Simulation summary

DFT-r2SCAN predicts that AuGe4 (Ccce, no. 68) has a volume of 19.0 Å³/atom.